Computed values

Formula; Space group; Method; Result
monoclinic K6Si2OS6; P21/c; r²SCAN+rVV10; "effective mass of holes in the b direction 6.8 m₀; effective mass of holes at an angle of 12° to [10−1] 7.3 m₀; effective mass of holes at an angle of 10° to [101] 14 m₀"
orthorhombic Gd2USe5; Pnma; DFT (r2SCAN); "effective mass of holes in the b direction 0.76 m₀; mh* along c 4.8 m₀"